Calculated properties

TASK run on N on Si's site near the interface of SiO2 on Si(001), 2.8 Å into the Si from interface 1 (remark: one site in one model; one charge is only metastable; includes a wider rearrangement of the stack; the same calculation in HSE06 missed its lab check) finished: +1/0 trap level above the silicon valence band edge = -0.16 eV